| Crystal | Case | Theory | Remark | Proposed-path E<sub>max</sub> relative to infinitely separated product adsorbates [eV] | top of the proposed energy profile, with the gas-phase reactant as the zero of energy [eV] |
|---|---|---|---|---|---|
| O<sub>2</sub>* → 2 O* on acac-precovered Ir(211) (1.6 acac/nm²) | 1.82 nm² cell, acac: acetylacetonate | optB88-vdW//rev-vdW-DF2 | the same calculation in rev-vdW-DF2 missed its lab check on clean surfaces' barriers; the layer has a lower arrangement that the search missed; the search may have missed a lower arrangement of the layer; no saddle was found on the path | 2.66 | -2.52 |
| H<sub>2</sub>O<sub>2</sub>* decomposition to 2 OH* on the (110) surface of molybdenum already carrying 2.3 cyclopentadienyl (Cp) groups per square nanometer | lateral cell area: 1.75 nm² | r2SCAN+rVV10//rev-vdW-DF2 | the same calculation in rev-vdW-DF2 missed its lab check on clean surfaces' barriers; no saddle, as the path falls straight to the products; a reactant or product has no intact minimum | 5.49 | -0.90 |